Within r2SCAN+rVV10, a Bi (0001)/LaRh (010) junction is found to have an interfacial work of separation of 1.55 J/m2, a smallest cross-interface atomic separation of 2.78 angstrom and a contact potential difference V$_{CPD}$ of 1.48 eV. Within r2SCAN+rVV10, an Al (100)/KO (110) junction, lattice match 4 (remark: this method failed a lab check: work of separation) is found to have an interfacial work of separation of 1.43 J/m2. a NbP (103)/CuAl$_2$ (211) junction was studied in r2SCAN+rVV10, where its interfacial work of separation equals 2.23 J/m2, its smallest cross-interface atomic separation equals 2.27 angstrom and its contact potential difference V$_{CPD}$ equals 0.727 eV. a Co$_2$AlSi$_2$ (11-20)/FePd (100) junction, lattice match 2 was studied in r2SCAN+rVV10, where its interfacial work of separation equals 3.39 J/m2, its smallest cross-interface atomic separation equals 2.27 angstrom and its contact potential difference V$_{CPD}$ equals 1.06 eV. a PdTe (0001)/Ru (0001) junction was studied in r2SCAN+rVV10, where its interfacial work of separation equals 2.52 J/m2, its smallest cross-interface atomic separation equals 2.57 angstrom and its contact potential difference V$_{CPD}$ equals -0.251 eV. Within r2SCAN+rVV10, Bi (0001) on a MoN-terminated MoN (11−20) substrate is found to have an interfacial work of separation of 1.18 J/m2 and an interfacial distance of 2.44 angstrom. Within r2SCAN+rVV10, I-4 ZnIn2Te4(100) on Pm-3m BaZrO3(100) is found to have an interfacial work of separation of 0.328 J/m2, a smallest cross-interface atomic separation of 2.55 angstrom and an interface dipole Δ of 1.82 eV. Within r2SCAN+rVV10, F-43m GaN(110) on Fd-3m Si(110), fit 2 is found to have an interfacial work of separation of 2.48 J/m2, a smallest cross-interface atomic separation of 1.77 angstrom and an interface dipole Δ of -0.763 eV. Within r2SCAN+rVV10, P6/mmm YSi2(11-20) on R-3m Pt3Te4(0001) is found to have an interfacial work of separation of 0.874 J/m2, a smallest cross-interface atomic separation of 3.07 angstrom and a contact potential difference V$_{CPD}$ of -0.934 eV. an Ir$_3$Si (110)/Al (110) junction was studied in r2SCAN+rVV10, where its interfacial work of separation equals 5.71 J/m2, its smallest cross-interface atomic separation equals 2.35 angstrom and its contact potential difference V$_{CPD}$ equals 1.04 eV. a CoSi$_2$ (111)/hexagonal BN (0001) junction was studied in r2SCAN+rVV10 (remark: this method failed a lab check: work of separation), where its interfacial work of separation equals 0.372 J/m2. Within r2SCAN+rVV10, a CaZrO$_3$ (010)/CaF$_2$ (110) junction is found to have an interfacial work of separation of 1.31 J/m2, a smallest cross-interface atomic separation of 2.18 angstrom and an interface dipole Δ of 1.25 eV. Within r2SCAN+rVV10, Pd (001) on a LaGaO$_3$ (120) substrate (remark: this method failed a lab check: a work of adhesion's change between two substrates) is found to have an interfacial work of separation of 1.37 J/m2, an adhesion energy W$_{ad}$ (capped at twice the metal's surface energy) of 1.37 J/m2 and an angle of contact of 110 degrees. Within r2SCAN+rVV10, a Na (110)/NdZn (110) junction is found to have an interfacial work of separation of 0.892 J/m2, a smallest cross-interface atomic separation of 3.18 angstrom and a contact potential difference V$_{CPD}$ of -0.561 eV. a Ca$_4$As$_2$O (001)/ZrSe$_2$ (0001) junction was studied in r2SCAN+rVV10, where its interfacial work of separation equals 0.624 J/m2, its smallest cross-interface atomic separation equals 3.05 angstrom and its interface dipole Δ equals -1.62 eV. a hexagonal C (0001)/CsGeI$_3$ (11-20) junction was studied in r2SCAN+rVV10 (remark: this method failed a lab check: work of separation), where its interfacial work of separation equals 0.136 J/m2. a Sr$_3$V$_2$O$_8$ (0001)/hexagonal MoTe$_2$ (0001) junction was studied in r2SCAN+rVV10, where its interfacial work of separation equals 0.321 J/m2, its smallest cross-interface atomic separation equals 3.43 angstrom and its interface dipole Δ equals -0.460 eV. Within r2SCAN+rVV10, a VB (001)/Zr$_3$O (10-11) junction is found to have an interfacial work of separation of 4.24 J/m2, a smallest cross-interface atomic separation of 2.45 angstrom and a contact potential difference V$_{CPD}$ of 0.867 eV. Within r2SCAN+rVV10, NiAl (110) on an Al-terminated Nb$_2$AlC (0001) substrate is found to have an interfacial work of separation of 3.19 J/m2, an adhesion energy W$_{ad}$ (capped at twice the metal's surface energy) of 3.19 J/m2, an angle of contact of 53.3 degrees and an interfacial distance of 2.11 angstrom. Within r2SCAN+rVV10, Cu (111) on a β-gallia-type Ga$_2$O$_3$ (100) substrate (remark: this method failed a lab check: a work of adhesion's change between two substrates) is found to have an interfacial work of separation of 0.800 J/m2, an adhesion energy W$_{ad}$ (capped at twice the metal's surface energy) of 0.800 J/m2 and an angle of contact of 125 degrees. Fm-3m AgBr(111) on P63mc CdS(10-10) was studied in r2SCAN+rVV10, where its interfacial work of separation equals 0.763 J/m2, its smallest cross-interface atomic separation equals 2.42 angstrom and its interface dipole Δ equals 0.0198 eV. Within r2SCAN+rVV10, Pm-3m CsPbF3(100) on P-6m2 InSe(0001) is found to have an interfacial work of separation of 0.204 J/m2, a smallest cross-interface atomic separation of 3.34 angstrom and an interface dipole Δ of -0.363 eV. a NiAl (110)/Hf$_5$Te$_4$ (110) junction was studied in r2SCAN+rVV10, where its interfacial work of separation equals 1.38 J/m2, its smallest cross-interface atomic separation equals 2.67 angstrom and its contact potential difference V$_{CPD}$ equals 1.39 eV. Within r2SCAN+rVV10, a ThSe (100)/BaHCl (001) junction (remark: this method failed a lab check: work of separation) is found to have an interfacial work of separation of 1.01 J/m2. Within r2SCAN+rVV10, a SiGe (110)/KNdTe$_2$ (10-14) junction is found to have an interfacial work of separation of 0.663 J/m2, a smallest cross-interface atomic separation of 2.64 angstrom and an interface dipole Δ of 0.923 eV. a ZnP$_2$ (001)/Sb$_2$Te$_3$ (0001) junction was studied in r2SCAN+rVV10, where its interfacial work of separation equals 0.362 J/m2, its smallest cross-interface atomic separation equals 2.79 angstrom and its interface dipole Δ equals 0.200 eV. Within r2SCAN+rVV10, Pmmn Cu3Al(100) on I4/mcm CoSn2(110) is found to have an interfacial work of separation of 2.25 J/m2, a smallest cross-interface atomic separation of 2.49 angstrom and a contact potential difference V$_{CPD}$ of 0.426 eV. an Ag (111)/Mg$_2$Si (111) junction was studied in r2SCAN+rVV10 (remark: this method failed a lab check: work of separation), where its interfacial work of separation equals 1.26 J/m2. P63/mmc PtSb(10-11) on Immm K2PtS2(011) was studied in r2SCAN+rVV10 (remark: this method failed a lab check: work of separation), where its interfacial work of separation equals 0.838 J/m2. Within r2SCAN+rVV10, a Na$_3$OCl (100)/AlInP$_2$ (100) [zincblende (110)] junction, lattice match 2 is found to have an interfacial work of separation of 1.31 J/m2, a smallest cross-interface atomic separation of 1.72 angstrom and an interface dipole Δ of -2.09 eV. Within r2SCAN+rVV10, a LaSeF (0001)/Rb$_2$PbCl$_6$ (111) junction is found to have an interfacial work of separation of 0.438 J/m2, a smallest cross-interface atomic separation of 2.79 angstrom and an interface dipole Δ of -2.24 eV. a Rb$_3$AuO (110)/HgCdTe$_2$ (100) [zincblende (110)] junction was studied in r2SCAN+rVV10, where its interfacial work of separation equals 0.489 J/m2, its smallest cross-interface atomic separation equals 1.99 angstrom and its interface dipole Δ equals -2.74 eV.